hexagonal Ca3Ag3AsSb2 [P-62m] by PET-OMat-S (machine-learned potential) -> formation energy per atom -0.69 eV atom⁻¹
tetragonal Fe8Co [I4/mmm] by DFT-r2SCAN -> formation energy per atom -0.06 eV atom⁻¹
monoclinic CaWO4 [P2/c] by DFT-PBEsol -> formation energy per atom -2.68 eV atom⁻¹; vs expt.: CaWO4 (I41/a): formation enthalpy -387 kcal/mol (298 K)
CdS [R3m] by DFT (LDA) (remark: doubtful: it includes the strain energy of another functional's geometry) -> formation energy per atom -0.66 eV atom⁻¹; vs expt.: CdS (α (hexagonal), P63mc): formation enthalpy -162 kJ/mol (298 K)
monoclinic Ca2Cu2Si [C2/c] by r²SCAN+D3(BJ) -> formation energy per atom -0.33 eV atom⁻¹
Ga3AlN2As2 [Cm] by DFT-HSE06 (remark: doubtful: it includes the strain energy of another functional's geometry) -> formation energy per atom -0.24 eV atom⁻¹
trigonal ordered Hg0.5Zn0.5Se0.25Te0.75 [P3m1] by DFT-HSE06 (remark: doubtful: it includes the strain energy of another functional's geometry) -> formation energy per atom -0.43 eV atom⁻¹
Ta3Nb4C2N5 [P3m1] by DFT-PBEsol -> formation energy per atom -1.05 eV atom⁻¹
Mn4FeNi15 [P4/mmm] by DFT-r2SCAN -> formation energy per atom -0.20 eV atom⁻¹
LaNiCuSi2 [P4/nmm] by DFT-PBEsol -> formation energy per atom -0.74 eV atom⁻¹
rhombohedral FeNi6 [R-3] by DFT-PBEsol -> formation energy per atom -0.04 eV atom⁻¹
Sn2BiSbSeS4 [Cm] by PET-OMAD-S+D3(BJ) (machine-learned potential) -> formation energy per atom -0.45 eV atom⁻¹
AgInTeSe [P21] by r²SCAN+rVV10 (remark: doubtful: it includes the strain energy of another functional's geometry) -> formation energy per atom -0.36 eV atom⁻¹
cubic PbSe2 [Pa-3] by SevenNet-l3i5 (machine-learned potential) -> formation energy per atom -0.31 eV atom⁻¹
hexagonal ScIrGa [P-62m] by DFT-HSE06 (remark: doubtful: it includes the strain energy of another functional's geometry) -> formation energy per atom -0.96 eV atom⁻¹
monoclinic ZrCl2Br2 [P2/c] by PET-MAD-S 1.6+D3(BJ) (machine-learned potential) -> formation energy per atom -2.00 eV atom⁻¹